crystal, system, method, remark, result
baddeleyite-type HfO2, nitrogen incorporated on the oxygen sublattice neighboring sulfur incorporated on the oxygen sublattice (N_O–S_O), r2SCAN, N_O–S_O(+7) has rearranged away from the named sites; N_O–S_O(+7) may not be converged; the host may rearrange around N_O(+3); a level of N_O–S_O may be missing, "binding energy of the complex (N_O^••• + S_O^•••• ⇌ (N_O–S_O)^•••••••, energy released on pairing) 1.23 eV"
baddeleyite (ZrO2), scandium incorporated on the zirconium sublattice neighboring interstitial hydrogen (Sc_Zr–H_i), HSE06, -, "binding energy of the complex (Sc_Zr^× + H_i^• ⇌ (Sc_Zr–H_i)^•, energy released on pairing) 0.25 eV; binding energy of the complex (Sc_Zr′ + H_i^• ⇌ (Sc_Zr–H_i)^×, energy released on pairing) 0.44 eV; binding energy of the complex (Sc_Zr′ + H_i′ ⇌ (Sc_Zr–H_i)′′, energy released on pairing) -0.09 eV"